| Formula | Space group | System | Theory | Remark | Result |
|---|---|---|---|---|---|
| trigonal Sn6Au3V17 | P31m | - | DFT (PBE) | - | volume per atom 16 A^3/atom |
| Pt3Te2 | - | sheet, +2% biaxial strain in its plane | DFT (PBE) | - | average distance from each atom to its closest neighbor 2.654 Å; height difference Δz between the highest and lowest atoms 5.117 Å; min. Te–1NN distance 2.558 Å; maximum first-shell bond length around tellurium 2.797 Å |
| orthorhombic AlBN2 | Cmm2 | - | r²SCAN+rVV10 | - | calculated direct gap Eg,dir 2.927 eV |
| triclinic SnSiGeO6 | P1 | -1.5% biaxial strain in the (001) plane | DFT (PBE) | doubtful | reciprocal of the direction-averaged inverse hole effective mass 4.241 m₀ |
| trigonal MoTiSeS | P3m1 | +0.75% uniaxial strain along [11-20] | PET-OMAD-S (machine-learned potential) | - | strain energy 0.447 meV per atom; uniaxial normal stress (compression negative) 1.307 GPa |
| orthorhombic Ga3InPAs3 | Pmm2 | - | B3LYP | - | calculated energy gap 1.2 eV |
| tetragonal Co2PdGeSi2 | P4mm | at 4 GPa | DFT (PBEsol) | - | volume per atom 12 A^3/atom |
| trigonal Mo2SSe3 | P-3m1 | -0.8% biaxial strain in the (0001) plane | PET-OMat-S+D3(BJ) (machine-learned potential) | - | volume per atom 19 A^3/atom |
| Sr4MoCr3O12 | P4/mmm | - | PBE+U | - | maximum site-projected spin moment 2.850 Bohr magnetons |
| rhombohedral TiSi4C5 | R3m | - | GFN1-xTB (tight binding) | without LO-TO splitting | highest optical phonon frequency at Γ 795 cm^-1 |
| Mo3S4Te2 | - | sheet, +1.6% uniaxial strain along a shortest lattice vector | PBE0@PBE | - | calculated energy gap 2.7 eV |
| trigonal Cd2ZnS2Se | P3m1 | - | DFT-LDA | - | calculated energy gap 1.2 eV |